Formula, Space group, Method, Remark, Volume per atom [A^3/atom]
Ir5Ta4, I4/mmm, r2SCAN meta-GGA, -, 15.8
Ru3Cu2O8, C2/m, MACE-MPA-0 (machine-learned potential), doubtful: it relaxed to a cell whose proportions differ from the given one's by over 8%, 11.3
RuBe2, P6_3/mmc, r2SCAN meta-GGA, -, 9.5
AgPd6Mn2, C2/m, r2SCAN meta-GGA, not the ground state, 15.2
Sr2RhAgN, P4/mmm, MACE-MPA-0 (machine-learned potential), -, 23.1
Au10VNb, C2/m, HISS, not the ground state; doubtful, 17.6
AlZnAgSc, F-43m, r2SCAN meta-GGA, -, 16.9
PtNi, C2/m, r2SCAN meta-GGA, -, 13.1